DFT results

r2SCAN-D4/SMD//B3LYP-D4 predicts that the breaking of the Si-O bond in a cluster model of SiO2, Si(OSiH3)F2-OSiH3, on reaction with HF in the aqueous phase (associative attack at 1 molar etchant, with 4 more water molecules included explicitly) (remark: this method missed its lab check; in ωB97M-V/SMD it lies below a neighboring minimum, so is no barrier from that side) has a free energy of the H-transfer transition state TS3 relative to the isolated reactants at 25 °C of 28.8 kJ/mol.

rev-vdW-DF2//r2SCAN+rVV10 gives the reaction Mo(NtBu)2(NMe2)2 → Mo(NtBu)2(NMe2)* + NMe2* (Mo(NtBu)2(NMe2)2 = bis(tert-butylimido)bis(dimethylamido)molybdenum) on bare Ru(0001) surface (supercell area of 1.57 nm²) (remark: not checked against measurements) a final-state energy with products adsorbed, relative to reactants at infinite separation of -3.94 eV.

optB88-vdW//rev-vdW-DF2 predicts that CHNH* on Rh(111) (remark: the same calculation in rev-vdW-DF2 missed its lab check) has a formation energy relative to CH4(g), NH3(g) and H2(g) of 1.01 eV.

r2SCAN + T-matrix and Boltzmann transport gives Si on Sb's site in zinc-blende GaSb in F-43m (charge -1, no free-carrier scattering, 1e20 defects/cm³) (remark: this method missed its lab check on dopants that give free carriers; the defect's scattering is probably a little low) a drop in κ_lat at T = 300 K of 27 % and an additional thermal resistivity at 300 K of 10 m K/kW.

r²SCAN predicts that an O atom (bonded to 3 Ga; 3.62 Å from the defect) (the higher in coupling of 2 such) at interstitial H (charge -1; as a hydroxyl; nearest metals Ga at 2.4 Å, Ga at 2.7 Å, Ga at 2.8 Å, Ga at 2.9 Å and Ga at 3.1 Å) in a-Ga2O3 (remark: such values missed their lab check; a learned potential made the glass; metals trap two of the electrons, and in HSE06 such forms are almost never as stable as charge +1) has a nuclear quadrupole coupling constant C_Q of ¹⁷O of 6.14 MHz and an asymmetry parameter η of the electric field gradient tensor of 0.43.

scalar-relativistic ωB97M-V gives a neutral Be atom interacting with a neutral Lu atom in vacuum (pair energy minus the sum of the isolated-atom energies, lowest state found) (remark: not checked against measurements) an E_int at R = 1 Å of 39.33 eV, an E_int at R = 1.1 Å of 25.65 eV, an E_int at R = 1.2 Å of 17.24 eV, an E_int at R = 1.3 Å of 12.04 eV, an E_int at R = 1.4 Å of 8.750 eV and an E_int at R = 1.5 Å of 6.582 eV.

detailed balance with unit sticking on optB88-vdW//rev-vdW-DF2 predicts that CH3C(CH3)NH adsorbed on Mo(110) (remark: the same calculation in rev-vdW-DF2 missed its lab check on binding energies) has a common logarithm of the desorption rate coefficient k_des in s⁻¹ at 200 °C of -3.7, a common logarithm of the desorption rate coefficient k_des in s⁻¹ at 300 °C of 0.1 and a common logarithm of the desorption rate coefficient k_des in s⁻¹ at 400 °C of 2.8.

rev-vdW-DF2 gives the reaction TaCp(CO)4* → Ta(cyclo[CCHCHCHCH])(CO)4* + H* on Al-terminated Al3Ta(110) (remark: this method missed its lab check) an activation energy from the adsorbed reactant of 1.55 eV and an apparent activation energy relative to the gas-phase reactant of 0.69 eV.

rev-vdW-DF2 gives the surface step CH3C(N)NC(CH2)O* + O* → CH3C(N)NC(CH)O* + OH* on the (111) face of copper (remark: not checked against measurements) a reaction energy for separately adsorbed reactants and products of 0.22 eV.

rev-vdW-DF2 gives the band of the rock of CH3 bonded to N (the 2nd highest in wavenumber of 3 such; 3 modes per cell) at the reacting site after the step Si-H* + Hf(NMe2)4 → Si-Hf(NMe2)3* + HNMe2 on H-saturated Si0.5Ge0.5(100)-(2×1) with one H per dimerized surface atom (simulation cell of 1.2 nm²) (remark: one random arrangement of the alloy; the product may have lower forms) a harmonic freq. (intensity-weighted avg.) of 1112 cm-1.

HSE predicts that tungsten incorporated on the silicon sublattice in beta-SiC (lowest formation energy configuration for each q) (remark: not checked against measurements) has a ΔE^f (q = 0, hydrostatic, ΔV/V_0 = -1.5%) of 176 meV, a ΔE^f (q = 0, hydrostatic, ΔV/V_0 = +1.5%) of -170 meV, a change in defect formation energy at -2% biaxial strain in the (001) plane, most favorable orientation, charge state 0 of 294 meV, a change in defect formation energy at +2% biaxial strain in the (001) plane, most favorable orientation, charge state 0 of -314 meV, a strain-induced shift in formation energy for the lowest-energy defect orientation, uniaxial stress along [110], -1% strain, q = 0 of 78 meV and a strain-induced shift in formation energy for the lowest-energy defect orientation, uniaxial stress along [110], +1% strain, q = 0 of -84 meV.

PBE0-D3(BJ)//ωB97X-D3(BJ) predicts that gaseous SiHClI (name: chloroiodosilyl radical) has a first adiabatic ionization energy of 7.65 eV.

HSE06 on r2SCAN+rVV10 geometries predicts that an M-phase (P21/c) HfO2 (100) film with 6 layers of metal ions and vacuum on both sides (p(1×2) cell, clean slab) (remark: not checked against measurements; the k-mesh can miss a band edge) has an electron affinity E_vac − E_C (bulk E_C, avg. of both faces) of 3.02 eV.

B2GP-PLYP-D3(BJ)//ωB97X-D3(BJ) gives the gas-phase ion-pair formation e⁻ + Ir(thd)(CO)2 → Ir(CO)2⁻ + thd⁺ (rearranged) + e⁻ (thd: 2,2,6,6-tetramethyl-3,5-heptanedionato) (remark: not checked against measurements) a reaction threshold energy from thermochemistry at 0 K of 8.50 eV.

optB88-vdW on rev-vdW-DF2 geometries predicts that an ordered monolayer of the phosphonic acid C12H27O3P (R-PO(OH)2 → RPO3H* + H*, R = dodecyl, H* on a surface anion) on bare wurtzite ZnO(10-10) (packing density 2.98 molecules/nm², 1 per supercell) (remark: this kind of calculation missed its lab check; such changes were mostly too negative; protons moved, so the layer isn't quite the equation's product) has a work function shift ΔΦ on coating (vacuum-level step, excluding band bending) of 0.20 eV.

optB88-vdW//rev-vdW-DF2 gives c-[CH2CH2CH2CH2CH2CH2] adsorbed on Mo3Si(110) with Si termination (remark: the same calculation in rev-vdW-DF2 missed its lab check on binding energies) a ΔG of adsorption at 200 °C and a pressure of 10 Pa, harmonic adsorbate model of 0.50 eV, a ΔG of adsorption at 300 °C and a pressure of 10 Pa, harmonic adsorbate model of 0.72 eV and a ΔG of adsorption at 400 °C and a pressure of 10 Pa, harmonic adsorbate model of 0.95 eV.